- intermediate of the gas-phase ligand exchange Ir(acac)(cod) + AlH3 → IrH(cod) + AlH2(acac), singlet, with both the old and the new bonds; acac: acetylacetonate, cod: 1,5-cyclooctadiene: ωB97M-V//ωB97X-D3(BJ) (remark: not checked against measurements) enthalpy relative to the separated reactants at 298 K -169.2 kJ/mol
- the product complex of the gas-phase reaction H2O + SiF(OSiH3)3 → HF + Si(OH)(OSiH3)3, singlet; second reactant: a molecular model of a fluoride; surface modeled: silica: PBE0-D3(BJ)//ωB97X-D3(BJ) (remark: not checked against measurements) enthalpy relative to the separated reactants at 298 K 7.1 kJ/mol
- reactant complex of the gas-phase reaction Zr(N(CH3)2)4 + SiH3NHSiH3 → Zr(N(SiH3)2)(N(CH3)2)3 + HN(CH3)2, singlet; second reactant: a molecular model of an imide bridge; surface modeled: silicon nitride: r2SCAN-D4//ωB97X-D3(BJ) (remark: not checked against measurements) enthalpy relative to the separated reactants at 298 K -32.6 kJ/mol
- gas-phase SiH2I2···AlCl3 adduct formed prior to ligand exchange to SiHClI2 and AlHCl2, multiplicity: singlet: PW6B95-D3(BJ)//ωB97X-D3(BJ) (remark: not checked against measurements) enthalpy relative to the separated reactants at 298 K -50.3 kJ/mol
- reactant complex of the gas-phase reaction Al(CH3CH(CH3)O)(CH3)2 + cyclo[OSiH2OSiH2OSiH2] → Al(OSiH2OSiH2OSiH2CH3)(CH3CH(CH3)O)(CH3), singlet; second reactant: a molecular model of a siloxane ring of three Si; surface modeled: silica: PBE0-D3(BJ)//ωB97X-D3(BJ) (remark: not checked against measurements) enthalpy relative to the separated reactants at 298 K -97.9 kJ/mol
- the reactant complex of the gas-phase addition MoO2Cl2 + NH3 → Mo(NH2O)(OH)Cl2, singlet: ωB97M-V//ωB97X-D3(BJ) (remark: not checked against measurements) enthalpy relative to the separated reactants at 298 K -68.1 kJ/mol
- gas-phase adduct of Pt(CH3)2 with N2H4 preceding oxidative addition to form Pt(CH3)2(NH2)2, multiplicity: singlet: PW6B95-D3(BJ)//ωB97X-D3(BJ) (remark: not checked against measurements) enthalpy relative to the separated reactants at 298 K -91.2 kJ/mol
- pre-reactive complex for gas-phase ligand exchange between GaF3 and SiH3N(CH3)2 to give Ga(N(CH3)2)F2 and SiH3F, multiplicity: singlet: r2SCAN-D4//ωB97X-D3(BJ) (remark: not checked against measurements) enthalpy relative to the separated reactants at 298 K -161.4 kJ/mol
- reactant complex of the gas-phase ligand exchange Rh(cod)Cp + AlCl3 → Rh(cod)Cl + AlCpCl2, singlet; cod: 1,5-cyclooctadiene: PW6B95-D3(BJ)//ωB97X-D3(BJ) (remark: not checked against measurements) enthalpy relative to the separated reactants at 298 K -83.2 kJ/mol
- reactant complex of the gas-phase oxidative addition Mo(CH2CHCH2)Cp(CO) + SiH4 → MoH(CH2CHCH2)(SiH3)Cp(CO), multiplicity: singlet: ωB97M-V//ωB97X-D3(BJ) (remark: not checked against measurements) enthalpy relative to the separated reactants at 298 K -5.4 kJ/mol
- reactant complex of the gas-phase oxidative addition CoCp(CO) + CH3OH → CoH(CH3O)Cp(CO), S = 1: r2SCAN-D4//ωB97X-D3(BJ) (remark: not checked against measurements) enthalpy relative to the separated reactants at 298 K -37.8 kJ/mol
- reaction intermediate of Ta(CH3O)5 + BH3 → TaH(CH3O)4 + BH2OCH3 (ligand exchange, gas phase), total spin 0, having both the existing and the new bonds: r2SCAN-D4//ωB97X-D3(BJ) (remark: not checked against measurements) enthalpy relative to the separated reactants at 298 K -144.4 kJ/mol
- post-reaction complex of the ligand exchange MoF5 + Zn(C2H5)2 → Mo(C2H5)F4 + Zn(C2H5)F in the gas phase, spin multiplicity 2: r2SCAN-D4//ωB97X-D3(BJ) (remark: not checked against measurements) enthalpy relative to the separated reactants at 298 K -153.3 kJ/mol
- entrance-channel complex of the gas-phase TiBr4 + CH3 → TiBr3 + CH3Br abstraction, spin multiplicity 2: PBE0-D3(BJ)//ωB97X-D3(BJ) (remark: not checked against measurements) enthalpy relative to the separated reactants at 298 K -4.7 kJ/mol
- post-reaction complex of the ligand exchange RuOF4 + Al(CH3)3 → RuO(CH3)F3 + Al(CH3)2F in the gas phase, multiplicity: singlet: PW6B95-D3(BJ)//ωB97X-D3(BJ) (remark: not checked against measurements) enthalpy relative to the separated reactants at 298 K -338.3 kJ/mol
- reactant complex of the gas-phase reaction Ru(C2H5)Cp(CO)2 + cyclo[OSiH2OSiH2OSiH2OSiH2] → Ru(OSiH2OSiH2OSiH2OSiH2CH2CH3)Cp(CO)2, singlet; second reactant: a molecular model of a siloxane ring of four Si; surface modeled: silica: ωB97M-V//ωB97X-D3(BJ) (remark: not checked against measurements) enthalpy relative to the separated reactants at 298 K -26.1 kJ/mol
- intermediate of the gas-phase reaction HfCpCl3 + HOSiH2OSiH2OH → Hf(OSiH2OSiH2OH)Cl3 + CpH, singlet, whose only reacting bonds are the old Hf-C and the old H-O and the new Hf-O and the new H-C; path: direct proton transfer from the second OH; second reactant: a molecular model of a pair of neighbouring silanols; surface modeled: silica: PBE0-D3(BJ)//ωB97X-D3(BJ) (remark: not checked against measurements) enthalpy relative to the separated reactants at 298 K -67.5 kJ/mol
- product complex of the gas-phase silylation Al(CH3CH(CH3)O)(CH3)2 + Si2H6 → Al(CH3CH(CH3)O)(SiH3)(CH3) + SiH3CH3, multiplicity: singlet: PBE0-D3(BJ)//ωB97X-D3(BJ) (remark: not checked against measurements) enthalpy relative to the separated reactants at 298 K -30.5 kJ/mol
- reactant complex of the gas-phase reaction Si(CH3)3(NHSi(CH3)3) + cyclo[OSiH2OSiH2] → Si(CH3)3(NHSiH2OSiH2OSi(CH3)3), singlet; second reactant: a molecular model of a siloxane ring of two Si; surface modeled: silica: PBE0-D3(BJ)//ωB97X-D3(BJ) (remark: not checked against measurements) enthalpy relative to the separated reactants at 298 K -27.7 kJ/mol
- reactant complex of the gas-phase insertion Pt(MeCp)(CH3)3 + SiH2 → Pt(SiH2CH3)(MeCp)(CH3)2, multiplicity: singlet: r2SCAN-D4//ωB97X-D3(BJ) (remark: not checked against measurements) enthalpy relative to the separated reactants at 298 K -38.7 kJ/mol
- reactant complex of the gas-phase abstraction MoHCp(CO)3 + OH → MoCp(CO)3 + H2O, spin multiplicity 2: ωB97M-V//ωB97X-D3(BJ) (remark: not checked against measurements) enthalpy relative to the separated reactants at 298 K -49.3 kJ/mol
- reaction intermediate of Co(CH2CHCH2)(CO)3 + AlH3 → CoH(CO)3 + AlH2(CH2CHCH2) (ligand exchange, gas phase), S = 0, old bonds retained and new bonds formed, not on the reaction path: ωB97M-V//ωB97X-D3(BJ) (ωB97X-V for some structures) (remark: not checked against measurements) enthalpy relative to the separated reactants at 298 K -56.5 kJ/mol
- reactant complex of the gas-phase ligand exchange Co(tmeda)Cl2 + AlH3 → CoH(tmeda)Cl + AlH2Cl, quartet; tmeda: tetramethylethylenediamine: PBE0-D3(BJ)//ωB97X-D3(BJ) (remark: not checked against measurements) enthalpy relative to the separated reactants at 298 K -102.7 kJ/mol
- entrance-channel complex of the gas-phase WCl5 + CH3 → WCl4 + CH3Cl abstraction, S = 1: r2SCAN-D4//ωB97X-D3(BJ) (remark: not checked against measurements; strong spin-orbit coupling is left out) enthalpy relative to the separated reactants at 298 K -16.4 kJ/mol